Calculated properties

Q: What does optB88-vdW give for a (11-20)-oriented surface of rhombohedral KLuF4 [R-3m] (slab thickness = 5.8 Å) (remark: doubtful: it includes the strain energy of another functional's geometry)?
A: The γ_surf is 0.51 J/m².

Q: What does PBE+D3(BJ) give for neutral iodine on the mercury site (I_Hg) in monoclinic MgHgI4 [P2_1/m] (supercell of 24 atoms)?
A: The largest single-site spin moment (m_max) is 0.221 Bohr magnetons.